Calculated properties

| compound | theory | shortest adatom–C bond length at the saddle point of the hop with the lowest activation energy [angstrom] | perpendicular height at the transition state for the most favourable hop, referenced to the clean surface's highest atom [angstrom] | Bader charge at the saddle point for the most favorable hop [e] | magnitude of the adatom's Hirshfeld spin moment at the transition state of the lowest-barrier hop [Bohr magnetons] |
|---|---|---|---|---|---|
| single Bi adatom on uncoated TiC(100) | r2SCAN+rVV10 | 2.27 | 2.14 | 0.10 | 0.00 |